First-principles data

diamond-cubic Ge (Fd-3m), O on Ge's site, charge -2, O relaxed off the site, like an interstitial beside a vacancy, no free-carrier scattering, 1e20 defects/cm³ by r2SCAN + T-matrix and Boltzmann transport (remark: this method missed its lab check on dopants that give free carriers; rough, as its electronic state depends on the k-points; rough, as an atom is too loosely held to be harmonic; sensitive to a small gap between the defect's levels) -> phonon heat conductivity at a temperature of 200 K 29.9 W/m-K, phonon heat conductivity at a temperature of 400 K 19.1 W/m-K, phonon heat conductivity at a temperature of 600 K 14.4 W/m-K
a-SiO2 (4.1 OH/nm²), reaction O-H* + Mo(C6H6)2 → O-Mo(C6H6)(C6H6·H)*, in-plane cell area 1.45 nm² by rev-vdW-DF2//r2SCAN+rVV10 (remark: r2SCAN+rVV10 missed its lab check on barriers; a lower path may exist; a structure isn't fully relaxed; one patch of a glass that a learned potential made; the slab has a lower form) -> apparent activation energy relative to the separated reactants 0.01 eV
RuAl (#221), randomly placed Cl atoms on Ru sites, concentration 6% on the ruthenium sublattice, 2.8 per 100 sites overall by GGA-PBEsol -> root mean square deviation (RMSD) of atomic positions from the lattice sites 0.14 Å, largest principal strain against the perfect crystal at equal volume (in any cell, uncertain by up to 2 points) 0.1 %
gaseous MoH2F3, name: trifluorodihydridomolybdenum by PBE0-D3(BJ)//ωB97X-D3(BJ) (remark: not checked against measurements) -> IP_vert 9.75 eV, adiabatic IP (cation undergoes rearrangement) 8.76 eV, VEA 0.89 eV, AEA 2.09 eV, vertical photodetachment energy of the anion 3.45 eV
nitrogen–molybdenum neutral-atom pair in isolation, lowest-lying state found, central collision (b = 0), energy in the centre-of-mass frame by scalar-relativistic LDA (remark: not checked against measurements) -> minimum internuclear distance at a collision energy of 1 eV 1.234 Å, minimum internuclear distance at a collision energy of 3 eV 1.203 Å, minimum internuclear distance at a collision energy of 10 eV 1.124 Å, minimum internuclear distance at a collision energy of 30 eV 0.996 Å, minimum internuclear distance at a collision energy of 100 eV 0.812 Å, minimum internuclear distance at a collision energy of 300 eV 0.625 Å
B-Ta2O5, W interstitial defect by r²SCAN -> Q_Bader(W), q = +6 3.15 e, Q_Bader(W), q = +5 2.83 e, Q_Bader(W), q = +2 2.02 e, Q_Bader(W), q = +1 1.75 e, Q_Bader(W), q = 0 1.53 e
TiN(111) with θ(O) = 1 at the next N sites and θ(H) = 1/3 on top of the O, reaction O-H* + MoCl5 → O-MoCl4* + HCl at a full inhibitor layer of trimethoxy(propyl)silane (bound by Si(nPr)(OMe)3 + H* → SiC5H13O2* + CH4O; 1.8 per nm²), 1.62 nm² supercell, gas pressure 10 Pa by transition-state theory on rev-vdW-DF2//r2SCAN+rVV10 (remark: not checked against measurements; each molecule is taken to wait as the bound ion; from a constrained structure, not a true saddle; with estimated vibrations) -> common logarithm of the rate coefficient for the reverse process (per second) at 400 °C 12.5, log10 of the reactive sticking coefficient at 400 °C -0.4
amorphous indium zinc oxide with an atomic In:Zn ratio of 1:1, O atom (bonded to 2 In and 1 Zn; 2.69 Å from the defect) at interstitial H (charge -1; as H on metal; nearest metals Zn at 1.7 Å, Zn at 1.8 Å, In at 2.2 Å, Zn at 3.3 Å and Zn at 3.3 Å) by LAK on r2SCAN geometries (remark: such values missed their lab check; a learned potential made the glass; usually not the lowest form at this charge; includes a lasting rearrangement of the glass) -> ¹⁷O quadrupole coupling C_Q (eQV_zz/h) 4.43 MHz
Ge,Ti-codoped polar orthorhombic Hf0.5Zr0.5O2 (Pca2₁) with 6.25% Ge and 6.25% Ti on the cation sites, zero pressure, one Hf14Zr14Ge2Ti2O64 SQS by HSE (remark: the polar phase is strongly distorted) -> mean static relative permittivity at constant strain 29.5, static dielectric constant along the long a axis at fixed strain 19.9, constant-strain static dielectric constant, b-axis component 31.5, polar-axis (c) static dielectric constant, strain-clamped 37.1
acac-release step SiHOC(CH3)(CHC(CH3)(O))* ⟶ acac* + SiH* at the Ir(111) surface, acac: acetylacetonate by harmonic transition-state theory on RPBE//rev-vdW-DF2 -> log₁₀ of the forward rate constant kf (s⁻¹) at 200 °C 6.3, log₁₀ of the forward rate constant kf (s⁻¹) at 300 °C 7.4, log₁₀ of the forward rate constant kf (s⁻¹) at 400 °C 8.2, 300 °C reverse rate constant per site at unit coverages, log10(k/s⁻¹) 8.6
free-standing slab model of the (010) surface of polar orthorhombic Pmn2_1 HfO2 containing 6 cation layers, pristine surface, indexed using lattice parameters 3.4, 5.1 and 3.8 Å by one-shot HSE06 on r2SCAN+rVV10 orbitals and geometries (remark: not checked against measurements; the k-mesh can miss a band edge) -> average bulk-based EA of the two surfaces 3.17 eV
diffusion of Ni through the fcc Ag lattice by GGA-PBEsol (remark: the same calculation in r2SCAN missed its lab check) -> migration barrier of the Ni_Ag–V_Ag complex 1.02 eV, migration barrier of the Ni interstitial or interstitialcy 0.54 eV
single zinc adatom on the hydrogen-terminated (111) surface of silicon (one hydrogen atom per top-layer atom), no chemical reaction with the support by HSE06+D3(BJ)//r2SCAN+rVV10 (remark: the same calculation in r2SCAN+rVV10 missed its lab check) -> single-atom adsorption strength relative to the gas-phase atom (higher = more strongly bound) 0.25 eV
gaseous IrCl2Br, name: bromodichloroiridium by B2GP-PLYP-D3(BJ)//ωB97X-D3(BJ) (remark: not checked against measurements; a ground state's spin is unsure) -> ionization energy (adiabatic) 9.28 eV, AEA 3.33 eV, vertical photodetachment energy of the anion 3.56 eV
cyclo[CCHCHCHCHCH]* → CHCHCHCCHCH* on Ru(10-11) by harmonic transition-state theory on rev-vdW-DF2 (remark: this method missed its lab check on barriers) -> log₁₀ of the forward rate constant kf (s⁻¹) at 200 °C 2.4, log₁₀ of the forward rate constant kf (s⁻¹) at 300 °C 4.3, log₁₀ of the forward rate constant kf (s⁻¹) at 400 °C 5.7, log10(k_rev/s⁻¹) at 300 °C 2.9
bixbyite In2O3, In-site Ni, charge -1, spin 1, on the In site with 6 O at a mean 2.18 Å, about S6 symmetry, nucleus: In with 6 O at 2.17 to 2.19 Å, 5.08 Å from the atom with the most spin, mean of 6 alike by HSE (remark: the isotropic part lacks core polarization) -> Fermi contact hyperfine parameter a of ¹¹⁵In -0.58 MHz, axial component of the ¹¹⁵In hyperfine tensor, (A∥ − a_iso)/2 0.11 MHz
ZnInGaO4 (#160), Ga-site Ta, ordered host, defect charge +2, defect density 1E20/cm³, carrier scattering of phonons omitted, direction-averaged by PBEsol (partly with r2SCAN force constants) + T-matrix and Boltzmann transport (remark: the same calculation in r2SCAN missed its lab check on dopants that give free carriers; the defect's scattering is probably a little low; the real, disordered material conducts heat much less well; probably a little high, from the phonon mesh) -> relative lowering of the 300 K lattice thermal conductivity 19 %, increase in thermal resistivity at 300 K 10 m K/kW
β-Si3N4(0001) with 6.0 NH2 and 6.0 NH per nm², band of the rock of NH2 bonded to Si (4 modes per cell) at the reacting site before the step N-H* + SiMe3(NMe2) → N-SiMe2(NMe2)* + CH4, 1.5 nm² cell by r2SCAN+rVV10 (remark: such values missed their lab check in r2SCAN+rVV10) -> intensity-weighted average harmonic wavenumber 872 cm-1, harmonic frequency with H replaced by D 687 cm-1
gaseous Zn(SH)⁻, singlet, anion of: (sulfanyl)zinc by ωB97X-D3(BJ) -> harmonic wavenumber of normal mode 1 of 3 in order of increasing frequency 213 cm-1, harmonic wavenumber of normal mode 2 of 3 in order of increasing frequency 377 cm-1, harmonic wavenumber of normal mode 3 of 3 in order of increasing frequency 2725 cm-1
bare CoSi2(111), ending in a Si-Co-Si trilayer, N atom (bonded to N) of intact adsorbed N2, coverage 0.91 per nm² by PBEsol ΔSCF on r2SCAN+rVV10 geometries (remark: its lab check passed, but had no case like this) -> N 1s binding energy (referenced to the Fermi level, calibrated to one measured line) 398.80 eV
MoP (#187), free-standing 0.92 nm diameter [10-10] nanowire, 26 atoms per unit cell, composition Mo13P13 by r²SCAN (remark: magnetic here, unlike the bulk, perhaps spuriously) -> average relaxation-induced bond strain with respect to the ideal as-cut geometry -1.0 %, maximum transverse internuclear separation d_max in the wire 8.3 Å
clean β-Ga2O3(010) slab, Cl atom (in Cl3Hf; bonded to Hf, and to Ga of the surface; one of 2 alike) of the adsorbed product of the step HfCl4 → HfCl3* + Cl*, 0.73 nm⁻² coverage by r2SCAN on r2SCAN+rVV10 geometries (remark: the surface is metastable, as it has a lower form; the product may have lower forms) -> Q_Bader of Cl (ground state) -0.62 e, Cl Bader charge (core-hole state, incl. hole charge) 0.05 e, increase in the adsorbate's Bader electron population with the core hole (an overestimate of the charge transfer) 0.30, highest minus lowest initial-state Cl 2p3/2 core-level shift (CLS) among like atoms 0.06 eV
uncovered (110) face of tungsten, surface W atom (bonded to 10 W, and to Cl of the adsorbate; level with the adsorbate-free surface's top heavy atom; one of 6 alike) beside reacted Cl2 (split into 2 × Cl (on W)), 0.88 nm⁻² coverage by RPBE ΔSCF on r2SCAN+rVV10 geometries (remark: its lab check passed, but had no case like this; other products may be lower) -> W 4f7/2 binding energy (referenced to the Fermi level, calibrated to one measured line) 31.26 eV, W 4f7/2 BE shift from the substrate signal -0.13 eV
w-ZnO:Ca with Ca at 8.33% of cation sites, (0001) film, biaxial strain ε = +1%, one Zn44Ca4O48 quasirandom cell, no domain walls by r2SCAN+rVV10 -> clamped-ion piezoelectric constant e33 -0.61 C/m², ionic contribution to the piezoelectric coefficient e33 2.29 C/m², frozen-ion elastic constant C33 276 GPa
gas-phase reaction AlF(OH)2 → Al(OH)2 + F by CCSD(T)//PBE0-D3(BJ) (remark: not checked against measurements) -> ΔH_diss(298 K) of the bond 658.3 kJ/mol
reaction Rh(C2H4)2Cp(g) + 49/2 O3(g) → Rh(s) + 9 CO2(g) + 49/2 O2(g) + 13/2 H2O(g) by ωB97M-V with measured sublimation enthalpies (remark: this method missed its lab check) -> reaction enthalpy at 298 K -100.94 eV
c-BN, H interstitial defect, charge state q = 0, spin S = 1/2, defect density 1×10²⁰ cm⁻³ by PBEsol (partly with r2SCAN force constants) + T-matrix and Boltzmann transport (remark: the same calculation in r2SCAN missed its lab check; leaves out scattering by the defect's spin or reorientation; from a small supercell, whose images affect the defect strongly) -> relative lowering of the 300 K lattice thermal conductivity 35 %, increase in thermal resistivity at 300 K 0.62 m K/kW
the reaction CH3C(CH3)CH3* → CH3C(CH2)CH3* + H* on N-terminated ε-TaN(10-11) by harmonic transition-state theory on r2SCAN+rVV10//rev-vdW-DF2 (remark: the same calculation in rev-vdW-DF2 missed its lab check on barriers) -> log₁₀ of the forward rate constant kf (s⁻¹) at 200 °C 11.9, log₁₀ of the forward rate constant kf (s⁻¹) at 300 °C 12.1, log₁₀ of the forward rate constant kf (s⁻¹) at 400 °C 12.2, 300 °C reverse rate constant per site at unit coverages, log10(k/s⁻¹) 0.6
free-standing (-111) slab of monoclinic (P21/c) ZrO2 with 5 cation layers, under -1.5% biaxial strain, clean surfaces by r2SCAN+rVV10 (remark: not checked against measurements) -> mean surface M–(μ_2-O) bond distance 1.97 Å, ⟨q_Bader⟩ of surface O_2c -1.21 e, mean surface M–(μ_3-O) bond distance 2.13 Å, ⟨q_Bader⟩ of surface O_3c -1.33 e, mean surface M–(μ_4-O) bond distance 2.19 Å, ⟨q_Bader⟩ of surface O_4c -1.36 e
tungstenite (WS2) (#194), W-site Sc by G₀W₀@r2SCAN + r2SCAN+rVV10 relaxation energies (remark: less sure for a partly filled d or f shell; not converged with the cell's size; not checked against measurements) -> E(1-/2-) - E_VBM 0.99 eV
otherwise H-covered 4H-SiC(0001) with bilayer steps, reaction N2(g) → N2* (addition to dangling bonds; one N atom bonds to each site) at an atom of a step's edge and the lower terrace's nearest (bare C and bare Si), 2.62 nm² cell by r2SCAN+rVV10 -> zero-point vibrational energy (ZPVE) correction to the reaction energy of the product relative to the separated reactants 0.08 eV
nitrogen–strontium neutral-atom pair in isolation, lowest state found, E(AB) − E(A) − E(B) by scalar-relativistic Hartree-Fock (remark: not checked against measurements) -> two-body interaction energy at 1 Å separation 45.42 eV, two-body interaction energy at 1.1 Å separation 28.31 eV, two-body interaction energy at 1.2 Å separation 18.11 eV, two-body interaction energy at 1.3 Å separation 12.06 eV, two-body interaction energy at 1.4 Å separation 8.333 eV, two-body interaction energy at 1.5 Å separation 5.891 eV